DFT results

Formula & Symmetry & System & Functional & Remark & Result \\
\hline
bare RuAl(110) surface & - & C atom (bonded to 2 H and C, and to 2 Ru of the surface; one of 2 alike) of intact adsorbed (2,4-dimethylpentadienyl)(ethylcyclopentadienyl)ruthenium, coverage 1.00 per nm² & r2SCAN on r2SCAN+rVV10 geometries & partly dissociated, with a bond stretched by over 18% & ground-state q_Bader(C) -0.28 e; net Bader charge of the core-ionized carbon atom, core-hole charge included -1.07 e; increase in the adsorbate's Bader electron population with the core hole (an overestimate of the charge transfer) 0.86 \\
silicon (100) surface (2×1) whose dimers each carry one hydrogen atom and one OH group, with all the groups on the same side of the row & - & C atom (in C2HF3O2; bonded to 3 F and C) of reacted CF3COOH (inserted into a surface Si-Si bond), coverage 0.85 per nm² & r2SCAN on r2SCAN+rVV10 geometries & other products may be lower; less sure, as electrons probably drifted into a level that the hole pulls down & net Bader charge of the core-ionized carbon atom, core-hole charge included 0.89 e; increase in the adsorbate's Bader electron population with the core hole (an overestimate of the charge transfer) 0.23 \\
dried amorphous SiO2 surface with strained, exposed Si and a free OH density of 1.4 nm⁻² & - & C atom (in CH3; bonded to 3 H, and to Si of the surface) of reacted InMe3 (split into C2H6In (on O) and CH3 (on Si)), coverage 0.69 per nm² & r2SCAN on r2SCAN+rVV10 geometries & one small patch, and a learned potential made the glass; the surface is metastable, as it has a lower form; other products may be lower & ground-state q_Bader(C) -0.81 e; net Bader charge of the core-ionized carbon atom, core-hole charge included -1.41 e; increase in the adsorbate's Bader electron population with the core hole (an overestimate of the charge transfer) 0.20 \\
bare AlN(10-10) surface & - & C atom (in C4H13N2Si; bonded to 3 H and N; one of 4 alike) of reacted SiH(NMe2)3 (split into C4H13N2Si (on Al and N) and C2H6N (on Al)), coverage 1.08 per nm² & r2SCAN on r2SCAN+rVV10 geometries & other products may be lower & ground-state q_Bader(C) 0.42 e; net Bader charge of the core-ionized carbon atom, core-hole charge included -0.75 e; increase in the adsorbate's Bader electron population with the core hole (an overestimate of the charge transfer) 0.16; spread of the C 1s initial-state shifts across like atoms (highest minus lowest) 0.74 eV \\
bare amorphous InGaZnO4 & - & C atom (bonded to 3 H and N; C-N 1.44 Å; one of 7 alike) of intact adsorbed Sn(NMe2)4, coverage 0.86 per nm² & r2SCAN on r2SCAN+rVV10 geometries & one small patch, and a learned potential made the glass & ground-state q_Bader(C) 0.43 e; net Bader charge of the core-ionized carbon atom, core-hole charge included -0.75 e; increase in the adsorbate's Bader electron population with the core hole (an overestimate of the charge transfer) 0.20; spread of the C 1s initial-state shifts across like atoms (highest minus lowest) 0.37 eV \\
bare TiN(100) surface & - & C atom (bonded to 3 H and Si; one of 3 alike) of intact adsorbed trimethyl(pyrrolidino)silane, coverage 0.86 per nm² & r2SCAN on r2SCAN+rVV10 geometries & the hole is probably overscreened in this small cell & net Bader charge of the core-ionized carbon atom, core-hole charge included -1.48 e; increase in the adsorbate's Bader electron population with the core hole (an overestimate of the charge transfer) 0.55 \\
(2×2)-O_hcp/Ru(0001) at θ_O = 0.25 & - & C atom (bonded to 3 H and Si; one of 2 alike) of intact adsorbed SiMe2(NMe2)2, coverage 0.99 per nm² & r2SCAN on r2SCAN+rVV10 geometries & - & ground-state q_Bader(C) -0.70 e \\
bare β-Si3N4(0001) & - & C atom (in C5H7O2; bonded to O and 2 C, and to N of the surface; one of 2 alike) of reacted acetylacetone (enol) (split into C5H7O2 (on N and Si) and H (on N)), coverage 0.67 per nm² & r2SCAN on r2SCAN+rVV10 geometries & the surface is metastable, as it has a lower form; other products may be lower & ground-state q_Bader(C) 0.79 e; net Bader charge of the core-ionized carbon atom, core-hole charge included -0.24 e; increase in the adsorbate's Bader electron population with the core hole (an overestimate of the charge transfer) 0.71; spread of the C 1s initial-state shifts across like atoms (highest minus lowest) 0.09 eV \\
hydroxylated anatase TiO2(001), with 4.7 terminal OH per nm² & - & C atom (in C5H16NSi, which has no bond to the surface; bonded to 3 H and Si; C-Si 1.86 Å) of reacted SiMe3(NMe2) (turned into C5H16NSi (with H from the slab, with no bond to the surface)), coverage 0.78 per nm² & r2SCAN on r2SCAN+rVV10 geometries & the real surface's full reconstruction is left out; other products may be lower & ground-state q_Bader(C) -0.73 e; net Bader charge of the core-ionized carbon atom, core-hole charge included -1.40 e; increase in the adsorbate's Bader electron population with the core hole (an overestimate of the charge transfer) 0.06 \\
4H-silicon carbide & P63mc & V(C)-B(Si) pair, 4H polytype, charge -1, on the C site with 4 Si at 1.88 to 1.90 Å and the Si site with 4 C at 1.88 to 1.89 Å & r2SCAN & the vacancy's electrons may be shared out unevenly & average net Bader charge of 2 carbon atoms at a distance of 3.2 Å from the defect centre -2.65 e; net Bader charge of one carbon atom located 3.3 Å from the centre of the defect -2.71 e; net Bader charge of one carbon atom located 3.4 Å from the centre of the defect -2.77 e; average net Bader charge of 3 silicon atoms at a distance of 3.7 Å from the defect centre 2.71 e; net Bader charge of one carbon atom located 4.0 Å from the centre of the defect -2.76 e; net Bader charge of one silicon atom located 4.0 Å from the centre of the defect 2.72 e \\
bare (110)-oriented tungsten surface & - & C atom (bonded to 2 H, C and S) of intact adsorbed EtSH, coverage 0.88 per nm² & r2SCAN on r2SCAN+rVV10 geometries & at best metastable, as a reacted form is lower & ground-state q_Bader(C) -0.06 e; net Bader charge of the core-ionized carbon atom, core-hole charge included -1.09 e; increase in the adsorbate's Bader electron population with the core hole (an overestimate of the charge transfer) 0.69 \\
am-Al2O3 with a surface OH concentration of 7.2 per nm² & - & C atom (bonded to 3 C) of intact adsorbed benzaldehyde, coverage 0.90 per nm² & r2SCAN on r2SCAN+rVV10 geometries & one small patch, and a learned potential made the glass; the surface is metastable, as it has a lower form & ground-state q_Bader(C) 0.01 e \\